Calculated properties

With HSEsol, we obtain for a (001)-oriented surface of potassium manganese fluoride (KMnF3) (P21/m) (8.8 Å film) (remark: not the ground state) a net moment of 1.00 μB/atom.
Calculations on the (11-20) surface of TiPdGe (P-6m2) (8.5 Å film) with rMS-RPBEl yield a density of states within about 0.2 eV of the Fermi level of 0.723 states/eV per atom.
Calculations on tungsten incorporated on the lithium sublattice (WLi) in LiZr3 (I4/mmm) (1 in 8) with r2SCAN+SOC yield a density of states within about 0.4 eV of the Fermi level of 1.055 states/eV per atom.
With HSE06, we obtain for a (100)-oriented surface of Al5AsSb4 (Imm2) (4.3 Å film) a theoretical smallest direct gap of 2.172 eV.
Calculations on a (001)-oriented surface of Ru2Ta (I41/amd) (6.0 Å film) with GGA-PBEsol yield a surface energy of 3.03 J/m2.
Calculations on a (11-20)-oriented surface of Ge3SeTe2 (P3m1) (8.2 Å film) with HSE06 yield a theoretical smallest direct gap of 1.428 eV.
Calculations on Co2GeZn (P4/mmm) with MACE-MPA-0 (machine-learned potential) yield a lowest optical phonon at the zone centre (negative if imaginary) of 145.1 cm⁻¹.
Calculations on a neutral vanadium monovacancy (v_V) in RhSbV (F-43m) (24-atom cell, from the pure elements) with r²SCAN (remark: doubtful) yield a defect formation energy of 0.38 eV.